Ba₂YAlO₅ (P2₁/m)
functional: r²SCAN
V/N: 16.1 A^3/atom